Simulation summary

Mo in place of one Si atom 0.6 Å below the Si-terminated hexagonal MoSi2(10-11) surface by BEEF-vdW on rescaled rev-vdW-DF2 geometries (remark: the same calculation in rev-vdW-DF2 missed its lab check on pure metals) -> substitutional formation energy E$_{form}$ (Mo supplied by solid molybdenum, Si removed to solid silicon) 1.54 eV, segregation energy relative to the equivalent site 4.5 Å below the surface (negative if this site is favored) -0.75 eV
Pt(111) with one Pt atom 2.3 Å below the surface replaced by Mo by r2SCAN+rVV10 on rescaled rev-vdW-DF2 geometries (remark: the same calculation in rev-vdW-DF2 missed its lab check on pure metals) -> substitutional formation energy E$_{form}$ (Mo supplied by solid molybdenum, Pt removed to solid platinum) -2.05 eV, segregation energy relative to the equivalent site 4.6 Å below the surface (negative if this site is favored) -0.16 eV
Nb_Ta in a-Ta$_2$N, averaged over sites by RPBE on r2SCAN geometries (remark: not checked against measurements; a learned potential made the glass) -> substitutional defect formation energy (bulk Nb and bulk Ta reservoirs) -0.10 eV
Pt substituting for one Ni atom at a depth of 0.7 Å in Si-terminated NiSi$_2$(111) by RPBE on rescaled rev-vdW-DF2 geometries (remark: the same calculation in rev-vdW-DF2 missed its lab check on pure metals) -> substitution energy ΔE$_{sub}$ (Pt source: solid Pt, Ni sink: bulk ferromagnetic Ni) -0.24 eV, segregation energy relative to the equivalent site 3.8 Å below the surface (negative if this site is favored) -0.11 eV